Q: What does HSE06 give for Sb2Se3 (P31m)?
A: The calculated minimum direct band gap is 1.38 eV and the calculated E<sub>g</sub>^SOC is 1.18 eV.
Experimentally, Sb2Se3 (orthorhombic, Pnma) has a band gap of 1.2 eV. Experimentally, Sb2Se3 (phase not stated) has a smallest direct gap of 1.17 eV (polycrystal, stoichiometric).

Q: What does r2SCAN+U give for VCuLi2O4 (No. 31) (element: Li)?
A: The average binding energy per Li atom is 3.85 eV, the average potential vs. Li metal for complete Li removal is 3.85 V, the ΔV/V<sub>0</sub> on Li insertion (V<sub>0</sub> = volume of the Li-free host) is -8.9 % and the E<sub>hull</sub> of the fully Li-depleted phase (that phase excluded from the hull) is 134 meV atom⁻¹.